Computed values

Within DFT (LDA), Li4CdAs2 (R-3m, rhombohedral) is found to have a density of states within about 0.2 eV of the Fermi level of 0.098 states/eV per atom. Within DFT-r2SCAN, Co4MoNb (F-43m, cubic) is found to have a density of states within about 0.2 eV of the Fermi level of 1.731 states/eV per atom. GaAlTa6P (P-6, hexagonal) was studied in HSEsol, where its density of states within about 0.2 eV of the Fermi level equals 0.342 states/eV per atom. Pt3Ag5 (Cmmm) was studied in DFT-HSE06, where its density of states within about 0.2 eV of the Fermi level equals 0.341 states/eV per atom.